Simulation summary

Janus SnSSe (No. 156) | GW (G0W0 from PBE) | calculated smallest direct gap: 1.898 eV
ordered Ga0.75Al0.25N (No. 156), ε_[0001] = +1%, uniaxial | GFN1-xTB (tight binding) | average volume per atom: 12.9 Å³ per atom